Computed values

tetragonal Rb4TeSe (P4/mmm, No. 123) by DFT (r2SCAN) => lowest ω_opt(Γ) (< 0 if imaginary) 48.73 1/cm, average high-frequency dielectric constant 3.161, long-wavelength refractive index n_∞ averaged over polarisation directions 1.778, birefringence (n_e − n_o) 0.003
orthorhombic Ru2CuPtO8 (Immm, No. 71), biaxially strained by -1.5% in the (100) plane by hybrid DFT (HSE06) => lowest ω_opt(Γ) (< 0 if imaginary) -127.9 1/cm